Computed values

Compound  Space group  Case  Theory  Density of states within about 0.2 eV of the Fermi energy [states/eV per atom]
Ru₂PtAg  R3m  (112̄0) facet, 5.4 Å thick film  HSE06  0.704